DFT results

Task: estimate the r2SCANh result for Sr2Mn2NCl5 [P-42_1m, no. 113].
Answer: volume 24.2 Å³ per atom

Task: estimate the r2SCAN+rVV10 result for Pd2Au2MoTe5 [P-3, no. 147].
Answer: ΔE_f -0.20 eV atom⁻¹

Task: estimate the r2SCAN result for NdNiO2 [P4/mmm, no. 123] (remark: 4f moments left out).
Answer: relative change in magnetic moments Δm/m at ΔV/V = +1% 0.37 %

Q: What does r2SCAN+U give for Ni7O8 [Fm-3m, no. 225]?
A: The rigidity modulus is 99 GPa and the Young's modulus E is 252 GPa.

Task: estimate the r2SCAN result for Ti3B5C [P-62m].
Answer: ΔE_f -0.93 eV atom⁻¹

Q: What does r2SCAN+U give for CaMg7V6O14 [R-3, no. 148]?
A: The volume is 9.9 Å³ per atom.

Q: What does r2SCAN give for RbK2NaRu2O8 [P2_1/c, no. 14]?
A: The mass per unit volume is 3.99 g/cm³, the E_hull (compound itself excluded from the hull) is 4 meV/atom and the E_coh per atom is 4.25 eV atom⁻¹.

Task: estimate the r2SCAN+rVV10 result for LaNbF7 [P1, no. 1].
Answer: volume 13.2 Å³ per atom

Task: estimate the PBEsol+DMFT at 600 K with a fixed double counting result for MnSn3 [P-1, no. 2].
Answer: magnetic-ion character at the poorer band edge in DMFT, set to 0 if gapless or if a wide band determines the gap 0.00 % and mean long-time local moment on manganese in dynamical mean-field theory 3.18 μB

Q: What does r2SCAN+U give for CuCrTiO4 [C222_1, no. 20]?
A: The maximum local magnetic moment is 2.40 μB and the saturation magnetization is 0.48 T.

Task: estimate the r2SCAN+rVV10 result for Ag2HgSnTe4 [I-42m, no. 121].
Answer: ΔE_f -0.14 eV atom⁻¹

Task: estimate the r2SCAN result for Ba3La2Sb4 [P2_12_12_1, no. 19].
Answer: volume 38.3 Å³ per atom

Task: estimate the r2SCAN+U result for Cu2MnTiO6 [Ibca, no. 73].
Answer: volume 10.1 Å³ per atom

Q: What does r2SCAN+U give for RuV2O5 [P1, no. 1]?
A: The ΔE_f is -2.05 eV atom⁻¹.

Q: What does r2SCAN+U give for CuNiCoFeO4 [P2_1/c, no. 14]?
A: The maximum local magnetic moment is 3.86 μB, the saturation magnetization is 0.00 T and the FM stabilisation energy against the most favourable competing order is -69 meV per magnetic atom.

Task: estimate the r2SCAN result for CoGaAl [I4/mmm, no. 139].
Answer: mass per unit volume 5.84 g/cm³, E_hull (compound itself excluded from the hull) 125 meV/atom, E_coh per atom 3.95 eV atom⁻¹ and total DOS at the Fermi energy 0.28 per eV per atom

Q: What does r2SCAN give for BaCo2Ge2 [I4/mmm]?
A: The maximum local magnetic moment is 1.30 μB, the saturation magnetization is 0.00 T, the spin polarization ratio at the Fermi energy (absolute value) is 0.00 % and the FM stabilisation energy against the most favourable competing order is -26 meV per magnetic atom.

Q: What does r2SCAN give for LiFeCo2 [P4/mmm, no. 123]?
A: The mass per unit volume is 6.77 g/cm³, the E_hull (compound itself excluded from the hull) is 281 meV/atom, the E_coh per atom is 3.75 eV atom⁻¹ and the total DOS at the Fermi energy is 0.67 per eV per atom.

Q: What does r2SCAN give for Y2TiN2 [I4/mmm, no. 139] (remark: the magnetic order is undecided)?
A: The maximum local magnetic moment is 0.04 μB, the saturation magnetization is 0.03 T and the spin polarization ratio at the Fermi energy (absolute value) is 32 %.

Q: What does r2SCAN+rVV10 give for Mg2WSe4 [P-4m2, no. 115]?
A: The mass per unit volume is 5.77 g/cm³, the E_hull (compound itself excluded from the hull) is 277 meV/atom, the E_coh per atom is 4.09 eV atom⁻¹ and the total DOS at the Fermi energy is 0.43 per eV per atom.

Q: What does PET-OMat, harmonic, on a structure that the potential relaxed and DFT didn't give for Sc2Si [P-62m, no. 189]?
A: The lowest Γ-point optical phonon frequency from a machine-learned potential (negative if imaginary) is 118 cm^-1, the ML-potential frequency of the top Gamma-point phonon excluding the LO shift is 337 cm^-1, the lowest phonon frequency at cell-doubling wavevectors from a machine-learning potential (negative if imaginary) is 83 cm^-1, the largest imaginary phonon frequency from a machine-learning potential (given as negative, 0 if none) is 0 cm^-1, the highest phonon wavenumber calculated with a machine-learning force field is 337 cm^-1 and the average vibrational frequency calculated with a machine-learned force field is 196 cm^-1.

Task: estimate the PBEsol result for Fe2Pd3CuAl6 [P-3m1, no. 164].
Answer: rigidity modulus 73 GPa and Young's modulus E 189 GPa

Q: What does r2SCAN give for MgTiNb2 [P4/nmm, no. 129]?
A: The ΔE_f is 0.04 eV atom⁻¹.

Task: estimate the r2SCAN result for FeAlB [Pmma].
Answer: mass per unit volume 5.34 g/cm³, E_hull (compound itself excluded from the hull) 131 meV/atom, E_coh per atom 4.96 eV atom⁻¹ and total DOS at the Fermi energy 0.33 per eV per atom